Relaxed structures from a DFT study of the Ta-terminated rock-salt TaN(111) / fcc Cu(111) junction

They can include metastable forms and reference structures, such as a clean host or a free molecule. Learned potentials proposed many of the starting structures, and made any amorphous part.

The stack (Cu65N36Ta36), relaxed in r2SCAN under constraints:
137
Lattice="9.2216 0 0 -4.6108 7.9861 0 0 0 33" pbc="T T F"
N 1.537 0.887 6.5
N 4.611 0.887 6.5
N 7.685 0.887 6.5
N 0 3.549 6.5
N 3.074 3.549 6.5
N 6.148 3.549 6.5
N -1.537 6.211 6.5
N 1.537 6.211 6.5
N 4.611 6.211 6.5
Ta 0 1.775 7.791
Ta 3.074 1.775 7.791
Ta 6.148 1.775 7.791
Ta -1.537 4.437 7.791
Ta 1.537 4.437 7.791
Ta 4.611 4.437 7.791
Ta -3.074 7.099 7.791
Ta 0 7.099 7.791
Ta 3.074 7.099 7.791
N 0 0 9.083
N 3.074 0 9.083
N 6.148 0 9.083
N -1.537 2.662 9.083
N 1.537 2.662 9.083
N 4.611 2.662 9.083
N -3.074 5.324 9.083
N 0 5.324 9.083
N 3.074 5.324 9.083
Ta 1.537 0.887 10.374
Ta 4.611 0.887 10.374
Ta 7.685 0.887 10.374
Ta 0 3.549 10.374
Ta 3.074 3.549 10.374
Ta 6.148 3.549 10.374
Ta -1.537 6.211 10.374
Ta 1.537 6.211 10.374
Ta 4.611 6.211 10.374
N 0 1.775 11.665
N 3.074 1.775 11.665
N 6.148 1.775 11.665
N -1.537 4.437 11.665
N 1.537 4.437 11.665
N 4.611 4.437 11.665
N -3.074 7.099 11.665
N 0 7.099 11.665
N 3.074 7.099 11.665
Ta 0 0 12.957
Ta 3.074 0 12.957
Ta 6.148 0 12.957
Ta -1.537 2.662 12.957
Ta 1.537 2.662 12.957
Ta 4.611 2.662 12.957
Ta -3.074 5.324 12.957
Ta 0 5.324 12.957
Ta 3.074 5.324 12.957
N 4.651 0.832 14.239
N 1.464 0.888 14.239
N -0.02 3.551 14.205
N 3.107 3.612 14.24
N 6.159 3.56 14.205
N -1.53 6.195 14.205
N 7.684 0.835 14.26
N 1.587 6.24 14.263
N 4.56 6.239 14.262
Ta 3.074 1.776 15.33
Ta 1.521 4.409 15.448
Ta -3.043 7.104 15.445
Ta -0.05 1.815 15.501
Ta 6.132 1.804 15.456
Ta -1.539 4.439 15.462
Ta 4.669 4.46 15.496
Ta -0.009 7.043 15.492
Ta 3.074 7.105 15.645
Cu 2.912 0.306 17.564
Cu 4.423 2.37 17.569
Cu 1.878 2.648 17.566
Cu -0.356 3.542 17.631
Cu 6.32 3.852 17.629
Cu -1.356 5.91 17.628
Cu 5.426 0.123 17.69
Cu 0.467 0.556 17.69
Cu 7.408 1.545 17.672
Cu 3.323 4.638 17.688
Cu 1.096 5.637 17.665
Cu 5.327 6.116 17.663
Cu 3.072 7.092 18.096
Cu 4.127 0.786 19.739
Cu 1.69 1.358 19.738
Cu 5.937 2.543 19.706
Cu 3.404 3.184 19.741
Cu 0.979 3.871 19.704
Cu -1.537 4.44 19.714
Cu -2.304 6.901 19.702
Cu -0.721 1.992 19.77
Cu 5.159 4.957 19.768
Cu 0.175 6.367 19.768
Cu 6.624 0.194 19.903
Cu 2.668 5.639 19.906
Cu 4.539 7.479 19.903
Cu 5.533 1.175 21.843
Cu 3.075 1.776 21.819
Cu 0.61 2.405 21.811
Cu 7.331 3.006 21.788
Cu 4.853 3.596 21.811
Cu 2.366 4.205 21.845
Cu -0.118 4.847 21.788
Cu -2.599 5.461 21.788
Cu -0.848 7.312 21.812
Cu -3.285 7.934 21.843
Cu 8.054 0.565 21.859
Cu 4.148 6.054 21.86
Cu 1.633 6.694 21.86
Cu 2.724 0.349 23.866
Cu 0.241 0.964 23.866
Cu 6.98 1.578 23.866
Cu 4.497 2.192 23.866
Cu 2.015 2.806 23.866
Cu -0.468 3.421 23.866
Cu 6.271 4.035 23.866
Cu 3.788 4.649 23.866
Cu 1.305 5.264 23.866
Cu -1.178 5.878 23.866
Cu -3.66 6.492 23.866
Cu 3.079 7.107 23.866
Cu 0.596 7.721 23.866
Cu 6.625 0.144 25.914
Cu 4.143 0.759 25.914
Cu 1.66 1.373 25.914
Cu -0.823 1.987 25.914
Cu 5.916 2.602 25.914
Cu 3.433 3.216 25.914
Cu 0.95 3.83 25.914
Cu -1.532 4.445 25.914
Cu 5.207 5.059 25.914
Cu 2.724 5.673 25.914
Cu 0.241 6.288 25.914
Cu -2.242 6.902 25.914
Cu 4.497 7.516 25.914

The stack (Cu64N36Ta36), relaxed in r2SCAN under constraints:
136
Lattice="9.2216 0 0 -4.6108 7.9861 0 0 0 33" pbc="T T F"
N 1.537 0.887 6.5
N 4.611 0.887 6.5
N 7.685 0.887 6.5
N 0 3.549 6.5
N 3.074 3.549 6.5
N 6.148 3.549 6.5
N -1.537 6.211 6.5
N 1.537 6.211 6.5
N 4.611 6.211 6.5
Ta 0 1.775 7.791
Ta 3.074 1.775 7.791
Ta 6.148 1.775 7.791
Ta -1.537 4.437 7.791
Ta 1.537 4.437 7.791
Ta 4.611 4.437 7.791
Ta -3.074 7.099 7.791
Ta 0 7.099 7.791
Ta 3.074 7.099 7.791
N 0 0 9.083
N 3.074 0 9.083
N 6.148 0 9.083
N -1.537 2.662 9.083
N 1.537 2.662 9.083
N 4.611 2.662 9.083
N -3.074 5.324 9.083
N 0 5.324 9.083
N 3.074 5.324 9.083
Ta 1.537 0.887 10.374
Ta 4.611 0.887 10.374
Ta 7.685 0.887 10.374
Ta 0 3.549 10.374
Ta 3.074 3.549 10.374
Ta 6.148 3.549 10.374
Ta -1.537 6.211 10.374
Ta 1.537 6.211 10.374
Ta 4.611 6.211 10.374
N 0 1.775 11.665
N 3.074 1.775 11.665
N 6.148 1.775 11.665
N -1.537 4.437 11.665
N 1.537 4.437 11.665
N 4.611 4.437 11.665
N -3.074 7.099 11.665
N 0 7.099 11.665
N 3.074 7.099 11.665
Ta 0 0 12.957
Ta 3.074 0 12.957
Ta 6.148 0 12.957
Ta -1.537 2.662 12.957
Ta 1.537 2.662 12.957
Ta 4.611 2.662 12.957
Ta -3.074 5.324 12.957
Ta 0 5.324 12.957
Ta 3.074 5.324 12.957
N 7.678 0.862 14.193
N 0.053 3.495 14.23
N 6.069 3.538 14.231
N 1.562 6.218 14.194
N 4.59 6.227 14.194
N -1.511 6.285 14.232
N 1.656 0.951 14.313
N 4.499 0.957 14.312
N 3.069 3.421 14.312
Ta -1.536 4.439 15.279
Ta 6.163 1.774 15.436
Ta 1.535 4.456 15.443
Ta -3.088 7.09 15.436
Ta -0.004 1.714 15.453
Ta 4.555 4.474 15.462
Ta 0.059 7.13 15.46
Ta 3.072 7.102 15.462
Ta 3.074 1.779 15.884
Cu -1.701 2.981 17.497
Cu -0.193 5.03 17.498
Cu -2.715 5.316 17.498
Cu 1.052 0.353 17.629
Cu 7.826 0.601 17.603
Cu 5.32 0.743 17.631
Cu 0.892 2.77 17.598
Cu 5.028 3.169 17.602
Cu 2.85 4.23 17.635
Cu 4.289 6.234 17.605
Cu 1.72 6.478 17.606
Cu -1.31 7.39 17.598
Cu -0.727 2.008 19.607
Cu -1.537 4.434 19.601
Cu 5.18 4.946 19.607
Cu 0.16 6.347 19.609
Cu 6.609 0.083 19.691
Cu 4.066 0.737 19.685
Cu 1.685 1.432 19.682
Cu 6.006 2.481 19.663
Cu 3.477 3.145 19.685
Cu 0.993 3.953 19.662
Cu 2.769 5.674 19.693
Cu -2.384 6.865 19.661
Cu 4.458 7.542 19.691
Cu 2.703 0.327 21.711
Cu 0.246 0.957 21.711
Cu 7.016 1.559 21.708
Cu 4.511 2.173 21.713
Cu 2.008 2.816 21.712
Cu -0.466 3.425 21.682
Cu 6.276 4.01 21.683
Cu 3.782 4.628 21.711
Cu 1.286 5.292 21.708
Cu -1.198 5.866 21.682
Cu -3.691 6.45 21.707
Cu 3.074 7.095 21.735
Cu 0.582 7.717 21.711
Cu 8.035 0.536 23.746
Cu 5.553 1.15 23.746
Cu 3.07 1.764 23.746
Cu 0.587 2.379 23.746
Cu 7.326 2.993 23.746
Cu 4.843 3.607 23.746
Cu 2.361 4.222 23.746
Cu -0.122 4.836 23.746
Cu -2.605 5.45 23.746
Cu 4.134 6.065 23.746
Cu 1.651 6.679 23.746
Cu -0.832 7.293 23.746
Cu -3.314 7.908 23.746
Cu 6.617 0.126 25.793
Cu 4.134 0.741 25.793
Cu 1.651 1.355 25.793
Cu -0.832 1.969 25.793
Cu 5.907 2.584 25.793
Cu 3.425 3.198 25.793
Cu 0.942 3.812 25.793
Cu -1.541 4.427 25.793
Cu 5.198 5.041 25.793
Cu 2.715 5.655 25.793
Cu 0.232 6.269 25.793
Cu -2.25 6.884 25.793
Cu 4.489 7.498 25.793

The stack (Cu65N36Ta36), relaxed in r2SCAN under constraints:
137
Lattice="9.2216 0 0 -4.6108 7.9861 0 0 0 33" pbc="T T F"
N 1.537 0.887 6.5
N 4.611 0.887 6.5
N 7.685 0.887 6.5
N 0 3.549 6.5
N 3.074 3.549 6.5
N 6.148 3.549 6.5
N -1.537 6.211 6.5
N 1.537 6.211 6.5
N 4.611 6.211 6.5
Ta 0 1.775 7.791
Ta 3.074 1.775 7.791
Ta 6.148 1.775 7.791
Ta -1.537 4.437 7.791
Ta 1.537 4.437 7.791
Ta 4.611 4.437 7.791
Ta -3.074 7.099 7.791
Ta 0 7.099 7.791
Ta 3.074 7.099 7.791
N 0 0 9.083
N 3.074 0 9.083
N 6.148 0 9.083
N -1.537 2.662 9.083
N 1.537 2.662 9.083
N 4.611 2.662 9.083
N -3.074 5.324 9.083
N 0 5.324 9.083
N 3.074 5.324 9.083
Ta 1.537 0.887 10.374
Ta 4.611 0.887 10.374
Ta 7.685 0.887 10.374
Ta 0 3.549 10.374
Ta 3.074 3.549 10.374
Ta 6.148 3.549 10.374
Ta -1.537 6.211 10.374
Ta 1.537 6.211 10.374
Ta 4.611 6.211 10.374
N 0 1.775 11.665
N 3.074 1.775 11.665
N 6.148 1.775 11.665
N -1.537 4.437 11.665
N 1.537 4.437 11.665
N 4.611 4.437 11.665
N -3.074 7.099 11.665
N 0 7.099 11.665
N 3.074 7.099 11.665
Ta 0 0 12.957
Ta 3.074 0 12.957
Ta 6.148 0 12.957
Ta -1.537 2.662 12.957
Ta 1.537 2.662 12.957
Ta 4.611 2.662 12.957
Ta -3.074 5.324 12.957
Ta 0 5.324 12.957
Ta 3.074 5.324 12.957
N 1.579 0.834 14.24
N 7.612 0.886 14.239
N 0.031 3.613 14.24
N 3.085 3.559 14.205
N 6.13 3.551 14.206
N 4.616 6.195 14.205
N 4.61 0.836 14.26
N -1.487 6.239 14.262
N 1.487 6.239 14.262
Ta 0 1.777 15.329
Ta 3.104 7.102 15.449
Ta 3.06 1.804 15.461
Ta 6.099 1.815 15.501
Ta -1.554 4.411 15.452
Ta 4.609 4.439 15.462
Ta 1.595 4.459 15.496
Ta -3.083 7.045 15.491
Ta -0.001 7.104 15.643
Cu -0.155 0.305 17.559
Cu 1.35 2.372 17.564
Cu -1.196 2.646 17.561
Cu 5.795 3.546 17.629
Cu 3.249 3.849 17.628
Cu 4.79 5.909 17.627
Cu 2.36 0.129 17.685
Cu 6.623 0.551 17.685
Cu 4.345 1.547 17.674
Cu 0.243 4.637 17.683
Cu -1.98 5.645 17.668
Cu 2.253 6.108 17.666
Cu 0.004 7.093 18.09
Cu 1.055 0.785 19.732
Cu 7.841 1.366 19.73
Cu 2.875 2.54 19.707
Cu 0.34 3.185 19.734
Cu -2.09 3.882 19.703
Cu 4.615 4.442 19.722
Cu 3.842 6.901 19.702
Cu 5.437 1.999 19.779
Cu 2.092 4.952 19.779
Cu -2.902 6.372 19.778
Cu 3.551 0.19 19.903
Cu -0.394 5.64 19.906
Cu 1.469 7.487 19.903
Cu 8.866 0.337 21.801
Cu 6.41 0.968 21.848
Cu 3.931 1.603 21.843
Cu 1.429 2.189 21.802
Cu -1.068 2.809 21.801
Cu 5.688 3.434 21.808
Cu 3.205 4.011 21.809
Cu 0.709 4.62 21.849
Cu -1.814 5.268 21.843
Cu 4.946 5.874 21.808
Cu 2.499 6.449 21.843
Cu -2.501 7.732 21.848
Cu 0.003 7.102 21.874
Cu 4.963 0.541 23.868
Cu 2.48 1.156 23.868
Cu -0.003 1.77 23.868
Cu 6.736 2.384 23.868
Cu 4.253 2.999 23.868
Cu 1.77 3.613 23.868
Cu -0.712 4.227 23.868
Cu 6.027 4.841 23.868
Cu 3.544 5.456 23.868
Cu 1.061 6.07 23.868
Cu -1.422 6.684 23.868
Cu -3.904 7.299 23.868
Cu 2.834 7.913 23.868
Cu 3.544 0.132 25.916
Cu 1.061 0.746 25.916
Cu 7.8 1.36 25.916
Cu 5.317 1.975 25.916
Cu 2.835 2.589 25.916
Cu 0.352 3.203 25.916
Cu -2.131 3.818 25.916
Cu 4.608 4.432 25.916
Cu 2.125 5.046 25.916
Cu -0.358 5.661 25.916
Cu -2.84 6.275 25.916
Cu 3.899 6.889 25.916
Cu 1.416 7.504 25.916

The stack (Cu63N36Ta36), relaxed in r2SCAN under constraints:
135
Lattice="9.2216 0 0 -4.6108 7.9861 0 0 0 33" pbc="T T F"
N 1.537 0.887 6.5
N 4.611 0.887 6.5
N 7.685 0.887 6.5
N 0 3.549 6.5
N 3.074 3.549 6.5
N 6.148 3.549 6.5
N -1.537 6.211 6.5
N 1.537 6.211 6.5
N 4.611 6.211 6.5
Ta 0 1.775 7.791
Ta 3.074 1.775 7.791
Ta 6.148 1.775 7.791
Ta -1.537 4.437 7.791
Ta 1.537 4.437 7.791
Ta 4.611 4.437 7.791
Ta -3.074 7.099 7.791
Ta 0 7.099 7.791
Ta 3.074 7.099 7.791
N 0 0 9.083
N 3.074 0 9.083
N 6.148 0 9.083
N -1.537 2.662 9.083
N 1.537 2.662 9.083
N 4.611 2.662 9.083
N -3.074 5.324 9.083
N 0 5.324 9.083
N 3.074 5.324 9.083
Ta 1.537 0.887 10.374
Ta 4.611 0.887 10.374
Ta 7.685 0.887 10.374
Ta 0 3.549 10.374
Ta 3.074 3.549 10.374
Ta 6.148 3.549 10.374
Ta -1.537 6.211 10.374
Ta 1.537 6.211 10.374
Ta 4.611 6.211 10.374
N 0 1.775 11.665
N 3.074 1.775 11.665
N 6.148 1.775 11.665
N -1.537 4.437 11.665
N 1.537 4.437 11.665
N 4.611 4.437 11.665
N -3.074 7.099 11.665
N 0 7.099 11.665
N 3.074 7.099 11.665
Ta 0 0 12.957
Ta 3.074 0 12.957
Ta 6.148 0 12.957
Ta -1.537 2.662 12.957
Ta 1.537 2.662 12.957
Ta 4.611 2.662 12.957
Ta -3.074 5.324 12.957
Ta 0 5.324 12.957
Ta 3.074 5.324 12.957
N 7.685 0.884 14.161
N 1.599 0.966 14.239
N 6.046 3.567 14.237
N 1.573 6.119 14.238
N -1.535 6.216 14.231
N 4.513 0.978 14.265
N 3.073 3.549 14.316
N 0.13 3.59 14.265
N 4.578 6.086 14.264
Ta -1.528 4.406 15.345
Ta -3.109 7.11 15.35
Ta -0.013 1.768 15.404
Ta 6.163 1.774 15.4
Ta 0.026 7.128 15.354
Ta 3.068 7.116 15.407
Ta 3.024 1.807 15.695
Ta 4.607 4.385 15.693
Ta 1.588 4.467 15.696
Cu 0.883 0.382 17.545
Cu 7.681 0.883 17.537
Cu 6.921 3.236 17.543
Cu -0.374 5.301 17.514
Cu -2.903 5.654 17.512
Cu 1.427 7.019 17.549
Cu -1.335 7.675 17.514
Cu 4.918 1.555 17.623
Cu 0.435 2.951 17.627
Cu 3.883 6.142 17.628
Cu 3.078 3.554 17.708
Cu 4.845 0.021 19.589
Cu 2.376 0.731 19.579
Cu -0.125 1.347 19.612
Cu 6.586 1.882 19.612
Cu -0.864 3.785 19.588
Cu 5.87 4.355 19.576
Cu 0.983 5.566 19.581
Cu -1.534 6.213 19.592
Cu 5.25 6.848 19.588
Cu 2.767 7.424 19.614
Cu 4.125 2.527 19.7
Cu 1.668 3.155 19.702
Cu 3.44 4.969 19.702
Cu 6.27 0.472 21.657
Cu 3.795 1.073 21.67
Cu 1.3 1.694 21.676
Cu -1.186 2.325 21.657
Cu 5.573 2.941 21.676
Cu 3.078 3.549 21.713
Cu 0.574 4.167 21.67
Cu -1.9 4.786 21.653
Cu 4.865 5.41 21.67
Cu 2.357 6.015 21.676
Cu -0.113 6.608 21.653
Cu -2.586 7.245 21.654
Cu 4.147 7.855 21.657
Cu 0.953 0.281 23.707
Cu 7.692 0.895 23.707
Cu 5.209 1.509 23.707
Cu 2.727 2.124 23.707
Cu 0.244 2.738 23.707
Cu 6.983 3.352 23.707
Cu 4.5 3.967 23.707
Cu 2.017 4.581 23.707
Cu -0.465 5.195 23.707
Cu -2.948 5.81 23.707
Cu 3.791 6.424 23.707
Cu 1.308 7.038 23.707
Cu -1.175 7.653 23.707
Cu 4.855 0.076 25.754
Cu 2.372 0.69 25.754
Cu -0.111 1.305 25.754
Cu 6.628 1.919 25.754
Cu 4.145 2.533 25.754
Cu 1.663 3.148 25.754
Cu -0.82 3.762 25.754
Cu 5.919 4.376 25.754
Cu 3.436 4.991 25.754
Cu 0.953 5.605 25.754
Cu -1.53 6.219 25.754
Cu 5.209 6.833 25.754
Cu 2.727 7.448 25.754

The stack (Cu63N36Ta36), relaxed in r2SCAN under constraints:
135
Lattice="9.2216 0 0 -4.6108 7.9861 0 0 0 33" pbc="T T F"
N 1.537 0.887 6.5
N 4.611 0.887 6.5
N 7.685 0.887 6.5
N 0 3.549 6.5
N 3.074 3.549 6.5
N 6.148 3.549 6.5
N -1.537 6.211 6.5
N 1.537 6.211 6.5
N 4.611 6.211 6.5
Ta 0 1.775 7.791
Ta 3.074 1.775 7.791
Ta 6.148 1.775 7.791
Ta -1.537 4.437 7.791
Ta 1.537 4.437 7.791
Ta 4.611 4.437 7.791
Ta -3.074 7.099 7.791
Ta 0 7.099 7.791
Ta 3.074 7.099 7.791
N 0 0 9.083
N 3.074 0 9.083
N 6.148 0 9.083
N -1.537 2.662 9.083
N 1.537 2.662 9.083
N 4.611 2.662 9.083
N -3.074 5.324 9.083
N 0 5.324 9.083
N 3.074 5.324 9.083
Ta 1.537 0.887 10.374
Ta 4.611 0.887 10.374
Ta 7.685 0.887 10.374
Ta 0 3.549 10.374
Ta 3.074 3.549 10.374
Ta 6.148 3.549 10.374
Ta -1.537 6.211 10.374
Ta 1.537 6.211 10.374
Ta 4.611 6.211 10.374
N 0 1.775 11.665
N 3.074 1.775 11.665
N 6.148 1.775 11.665
N -1.537 4.437 11.665
N 1.537 4.437 11.665
N 4.611 4.437 11.665
N -3.074 7.099 11.665
N 0 7.099 11.665
N 3.074 7.099 11.665
Ta 0 0 12.957
Ta 3.074 0 12.957
Ta 6.148 0 12.957
Ta -1.537 2.662 12.957
Ta 1.537 2.662 12.957
Ta 4.611 2.662 12.957
Ta -3.074 5.324 12.957
Ta 0 5.324 12.957
Ta 3.074 5.324 12.957
N 1.435 0.905 14.238
N 6.184 3.457 14.238
N 3.076 3.554 14.23
N -1.536 6.208 14.161
N 1.6 6.29 14.239
N 4.741 0.929 14.265
N 7.685 0.887 14.317
N -0.032 3.422 14.264
N 4.512 6.302 14.265
Ta 3.083 1.744 15.345
Ta 1.502 4.448 15.349
Ta -1.541 4.453 15.406
Ta 4.637 4.467 15.354
Ta -3.06 7.097 15.399
Ta -0.013 7.093 15.402
Ta -0.003 1.721 15.695
Ta 6.201 1.805 15.698
Ta 3.022 7.132 15.697
Cu 2.311 0.571 17.539
Cu 4.239 2.641 17.509
Cu 1.709 2.99 17.508
Cu 6.04 4.359 17.545
Cu 3.272 5.012 17.51
Cu 0.879 5.706 17.541
Cu -1.541 6.208 17.532
Cu 5.048 0.291 17.624
Cu -0.728 3.476 17.625
Cu 4.915 6.879 17.62
Cu 7.689 0.891 17.718
Cu 3.745 1.126 19.585
Cu 1.261 1.691 19.575
Cu 5.598 2.906 19.58
Cu 3.078 3.552 19.59
Cu 0.644 4.188 19.585
Cu -1.835 4.765 19.613
Cu 4.847 5.342 19.586
Cu 2.374 6.057 19.577
Cu -0.13 6.678 19.612
Cu -2.636 7.2 19.612
Cu 6.271 0.496 19.708
Cu -1.163 2.313 19.708
Cu 4.129 7.844 19.705
Cu 2.357 0.68 21.649
Cu 5.922 4.366 21.649
Cu 0.947 5.612 21.648
Cu 4.826 0.083 21.678
Cu -0.105 1.296 21.698
Cu 6.62 1.926 21.699
Cu 4.142 2.537 21.657
Cu 1.661 3.138 21.656
Cu -0.806 3.771 21.679
Cu 3.422 4.987 21.656
Cu -1.536 6.214 21.673
Cu 5.205 6.805 21.679
Cu 2.712 7.436 21.697
Cu 0.941 0.269 23.708
Cu 7.68 0.884 23.708
Cu 5.198 1.498 23.708
Cu 2.715 2.112 23.708
Cu 0.232 2.727 23.708
Cu 6.971 3.341 23.708
Cu 4.488 3.955 23.708
Cu 2.006 4.569 23.708
Cu -0.477 5.184 23.708
Cu -2.96 5.798 23.708
Cu 3.779 6.412 23.708
Cu 1.296 7.027 23.708
Cu -1.187 7.641 23.708
Cu 6.262 0.474 25.756
Cu 3.779 1.088 25.756
Cu 1.296 1.703 25.756
Cu -1.187 2.317 25.756
Cu 5.552 2.931 25.756
Cu 3.07 3.546 25.756
Cu 0.587 4.16 25.756
Cu -1.896 4.774 25.756
Cu 4.843 5.389 25.756
Cu 2.36 6.003 25.756
Cu -0.123 6.617 25.756
Cu -2.605 7.232 25.756
Cu 4.134 7.846 25.756
